* amorphous InGaZnO4 of low density (5.53 g/cm³), Zn atom (bonded to 4 O; 2.53 Å from the defect) at interstitial H (charge -1; as a hydroxyl; nearest metals Ga at 2.4 Å, Ga at 2.5 Å, Zn at 2.5 Å, Zn at 2.7 Å and In at 2.9 Å): LAK on r²SCAN geometries (remark: such values missed their lab check; a learned potential made the glass; metals trap two of the electrons, and in HSE06 such forms are almost never as stable as charge +1; includes a lasting rearrangement of the glass) C_Q (e²qQ/h) of ⁶⁷Zn 17.7 MHz
* amorphous indium gallium zinc oxide with an atomic ratio of In:Ga:Zn = 1:1:4, Zn atom (with a share of the trapped electrons; neighbours O at 1.94 and 2.06 Å; nearest metal Zn at 2.50 Å; 1.07 Å from the defect) at an O vacancy holding one H (charge -1; as H on metal; the missing O was bonded to 4 Zn; nearest metals Zn at 1.1 Å, Zn at 1.6 Å, Zn at 2.2 Å, Zn at 3.2 Å and Zn at 3.3 Å): LAK on r²SCAN geometries (remark: such values missed their lab check; a learned potential made the glass; metals trap two of the electrons, and in HSE06 such forms are almost never as stable as charge +1; includes a lasting rearrangement of the glass) C_Q (e²qQ/h) of ⁶⁷Zn 40.6 MHz, asymmetry parameter of the nuclear quadrupole interaction 0.68
* amorphous indium gallium zinc oxide with an atomic ratio of In:Ga:Zn = 2:1:1, Zn atom (neighbours O at 1.87, 2.06, 2.20 and 2.20 Å; H at 1.90 Å; nearest metal Ga at 2.85 Å; 1.9 Å from the defect) at an O vacancy holding two H (charge 0; as two H on metals; the missing O was bonded to 2 In and 2 Zn; nearest metals Zn at 2.0 Å, In at 2.1 Å, In at 2.2 Å, Zn at 2.5 Å and Zn at 3.4 Å): HSE06 on r²SCAN geometries (remark: such values missed their lab check; a learned potential made the glass) C_Q (e²qQ/h) of ⁶⁷Zn -32.8 MHz, asymmetry parameter of the nuclear quadrupole interaction 0.81
* non-crystalline In-Zn oxide of metal composition In:Zn = 1:5, Zn atom (bonded to 3 O; to 4 O without the defect; 1.95 Å from the defect) at an O vacancy (charge 0; the missing O was bonded to 4 Zn; nearest metals Zn at 1.5 Å, Zn at 1.8 Å, Zn at 2.0 Å, Zn at 2.4 Å and Zn at 3.2 Å): LAK on r²SCAN geometries (remark: such values missed their lab check; a learned potential made the glass; the sign means little, as η is near 1) C_Q (e²qQ/h) of ⁶⁷Zn -17.1 MHz
* amorphous indium gallium zinc oxide with an atomic ratio of In:Ga:Zn = 1:1:2, Zn atom (bonded to 4 O at 1.90 to 2.22 Å), non-defective cell, melt-quench realization 1: r2SCAN meta-GGA (remark: such values missed their lab check; a learned potential made the glass; the sign means little, as η is near 1) C_Q (e²qQ/h) of ⁶⁷Zn 29.1 MHz, asymmetry parameter of the nuclear quadrupole interaction 0.93
* amorphous indium gallium zinc oxide with an atomic ratio of In:Ga:Zn = 1:3:2, Zn atom (neighbours O at 1.90, 2.01, 2.08 and 2.20 Å; nearest metal Zn at 3.04 Å; 3.81 Å from the defect) at an O vacancy (charge +2; the missing O was bonded to 3 Ga; nearest metals Ga at 1.7 Å, Ga at 1.9 Å, Zn at 3.1 Å, Zn at 3.3 Å and Ga at 3.4 Å): HSE06 on r²SCAN geometries (remark: such values missed their lab check; a learned potential made the glass; includes a lasting rearrangement of the glass) C_Q (e²qQ/h) of ⁶⁷Zn 40.1 MHz, asymmetry parameter of the nuclear quadrupole interaction 0.38
* amorphous indium gallium zinc oxide with an atomic ratio of In:Ga:Zn = 3:1:2, Zn atom (neighbours O at 1.95, 1.99, 2.00, 2.07 and 2.46 Å; nearest metal Ga at 2.94 Å; 2.47 Å from the defect) at interstitial H (charge +1; as a hydroxyl; nearest metals Zn at 2.5 Å, Ga at 2.5 Å, In at 2.6 Å, In at 2.8 Å and In at 2.9 Å): LAK on r²SCAN geometries (remark: such values missed their lab check; a learned potential made the glass) C_Q (e²qQ/h) of ⁶⁷Zn 28.0 MHz, asymmetry parameter of the nuclear quadrupole interaction 0.46
* amorphous Ga-Zn oxide (Ga:Zn = 1:2), Zn atom (with a share of the trapped electrons; neighbours O at 2.08, 2.10, 2.14 and 2.20 Å; nearest metal Zn at 2.52 Å; 4.44 Å from the defect) at interstitial H (charge -1; as a hydroxyl; nearest metals Ga at 2.4 Å, Zn at 2.5 Å, Zn at 2.5 Å, Zn at 2.6 Å and Zn at 3.0 Å): HSE06 on r²SCAN geometries (remark: such values missed their lab check; a learned potential made the glass; it may ionize in a larger cell; metals trap two of the electrons, and in HSE06 such forms are almost never as stable as charge +1) C_Q (e²qQ/h) of ⁶⁷Zn 18.1 MHz, asymmetry parameter of the nuclear quadrupole interaction 0.53